Simulation summary

Task: estimate the r²SCAN result for a Co-for-Ta substitution in trirutile Ta2VO6 (substitution level 1/8) (remark: not the ground state).
Answer: cell length a 4.714 Å, c-axis lattice parameter 9.129 Å, average distance from the dopant site to its 6 nearest neighbors 2.087 Å and ΔV/V (per-atom volumes) -2.204 %